r²SCAN+D3(BJ) run on TaPt2SSe5 in P3m1 (remark: without LO-TO splitting) finished: highest zone-center phonon frequency = 327 cm⁻¹